When MoWP2O10 in P4mm, No. 99 is calculated with r2SCAN meta-GGA, the net magnetization is 0.10 μB/atom.
When a Ga substitutional on Al (Ga_Al) in V2AlC MAX phase (sublattice concentration 1/8) is calculated with PET-OMAD-S (machine-learned potential), the substitution energy is -0.07 eV.
We ran DFT-LDA on the (10-10) facet of CaNi2Si in P63/mmc, No. 194 (film 6.8 angstroms in thickness) and found that its electronic DOS in a window of about ±0.2 eV centered on the Fermi energy is 0.731 states/eV per atom.
When the (001) facet of tetragonal GeO2 (film 7.2 angstroms in thickness) is calculated with DFT-LDA, the VBM depth below vacuum is 7.30 eV.
We ran PET-OMat-S (machine-learned potential) on In2SbAs in P-4m2, No. 115 and found that its maximum phonon frequency at Γ (simulation cell) is 185.3 cm-1 and its formation energy referenced to the F-43m phases of InAs and InSb is 16.17 meV/atom.
We ran r2SCAN+rVV10 on the (110) facet of CsCl-type RuAl (film 16.8 angstroms in thickness) (remark: doubtful: it includes the strain energy of another functional's geometry) and found that its E_surf is 2.76 J m-2.
We ran DFT (PBE) on a nanosheet of WSSe in Cm, No. 8 (2L) (remark: doubtful) and found that its VBM depth below vacuum is 5.00 eV.
When LiAgBiNbO6 in R3, No. 146 is calculated with DFT (PBEsol), the ρ_calc is 7.032 g cm⁻³, the average nearest-neighbour interatomic distance is 2.037 Å, the lattice parameter a is 5.476 Å, the c is 13.99 Å, the average bond length from Li to its 3 closest atoms is 2.166 Å and the average bond length from Ag to its 3 closest atoms is 2.199 Å.
When Ba2SnTiO6 in Fm-3m, No. 225 is calculated with r2SCAN meta-GGA, the computed widest band gap in the vicinity of the Fermi level is 3.404 eV and the computed energy of the lowest unoccupied state relative to the highest occupied state is 3.404 eV.
We ran DFT (PBEsol) on a B substitutional on C (B_C) in Si3C in R3m, No. 160 (6.25% B-doped) and found that its lattice parameter a is 3.305 Å, its c is 18.05 Å, its ⟨d⟩ from the doped site to its 4 NNs is 2.013 Å and its relative change in volume per atom is 0.768 %.
When a neutral K self-interstitial (K_i) in KNaSb2O6 in R3, No. 146 (relative to the pure elements, supercell of 30 atoms) is calculated with PBE+D3(BJ) (remark: doubtful: it includes the strain energy of another functional's geometry), the E_form is -0.92 eV.
We ran DFT (PBEsol) on a nanosheet of BiInSe2Te in R3m, No. 160 (2L) (remark: doubtful) and found that its VBM depth below vacuum is 5.46 eV.
We ran PBE+D3(BJ) on WMoS3Se in Cm, No. 8 and found that its lattice parameter a is 25.20 Å, its b lattice parameter is 3.183 Å, its c is 5.509 Å, its ρ_calc is 7.005 g cm⁻³, its average nearest-neighbour interatomic distance is 2.422 Å and its β (conventional cell) is 102.5 degrees.
When a neutral vacant Ge site (Va_Ge) in In2Ge2O7 in Fd-3m, No. 227 (relative to the pure elements, supercell of 44 atoms) is calculated with r2SCAN+D3(BJ), the E_form is 12.32 eV.
When the (010) facet of TaNbO5 in P21/m, No. 11 (film 5.7 angstroms in thickness) is calculated with HSE06@PBE, the computed energy band gap is 4.18 eV.
We ran PBE+D3 on a sheet of BiSb3Se3Te3 in Cm (1 layer) and found that its computed energy band gap is 0.79 eV.
We ran DFT-LDA on a nanosheet of Ge2SeTe in P21/m, No. 11 (1L) and found that its cleavage energy Ecl is 0.52 J m-2.
When CdGeI4 in Pm, No. 6 is calculated with r2SCAN+rVV10, the conduction-band effective mass is 0.65 m_e.
We ran DFT (PBEsol) on Sr2CuAsO6 in Fm-3m, No. 225 and found that its electronic DOS in a window of about ±0.4 eV centered on the Fermi energy is 0.536 states/eV per atom.
We ran r2SCAN meta-GGA on a (100) slab of ThNi (roughly 14 Å in thickness, outermost Th sites occupied by Hf) and found that its electronic DOS in a window of about ±0.2 eV centered on the Fermi energy is 0.921 states/eV per atom.
When a (100) slab of In (roughly 8 Å in thickness, outermost In sites occupied by Sn) is calculated with DFT (PBEsol) (remark: doubtful), the electronic DOS in a window of about ±0.2 eV centered on the Fermi energy is 0.483 states/eV per atom.
When a (110) film of MgO (about 7 Å thick) is calculated with DFT (PBEsol), the conduction band minimum below the vacuum level is 2.70 eV.
When the (110) facet of elpasolite Cs2KScCl6 (film 7.8 angstroms in thickness) is calculated with DFT (PBE), the average nearest-neighbour interatomic distance is 2.758 Å, the film thickness t from the outermost nuclear positions is 6.726 Å and the separation of the closest pair of atoms is 2.424 Å.
When AlGa2B3N3P3 in P31m, No. 157 is calculated with DFT (PBE), the average volume per atom is 11.9 Å³/atom.
We ran r2SCAN+D3(BJ) on the (001) facet of Al2Cu in Immm, No. 71 (film 4.1 angstroms in thickness) (remark: doubtful: it includes the strain energy of another functional's geometry) and found that its E_surf is 1.37 J m-2.
When the (11-20) surface of InGaAsP in P3m1 (4.1 Å film) is calculated with DFT (PBE), the conduction band minimum below the vacuum level is 3.65 eV.
When Hf4ZrS10 in C2/m, No. 12 is calculated with DFT-LDA, the computed Eg (direct) is 0.762 eV.
When rhombohedral LaFeO3 is calculated with BLYP, the computed energy band gap is 0.00 eV.
When a neutral V interstitial in NbVO5 in P1 (28-atom cell) is calculated with revPBE, the computed widest band gap in the vicinity of the Fermi level is 1.378 eV and the computed energy of the lowest unoccupied state relative to the highest occupied state is 0.039 eV.
When the (11-20) surface of Al2PAs in R3m (4.0 Å film) is calculated with DFT (PBE), the conduction band minimum below the vacuum level is 3.73 eV.
We ran DFT (PBE) on defect chalcopyrite ZnGa2Te4 and found that its lattice parameter a is 6.066 Å and its c is 12.03 Å. In the lab, it shows a = 5.937, c = 11.87 Å (defect chalcopyrite, 298 K, structure type marked uncertain).
We ran r2SCAN meta-GGA on the (10-10) facet of NiAs-type IrSn (film 10.4 angstroms in thickness) and found that its work function φ is 4.48 eV.